With r²SCAN, we obtain for Sc$_{5}$Co$_{2}$Ge [I4/mcm] a formation energy of -0.4 eV per atom.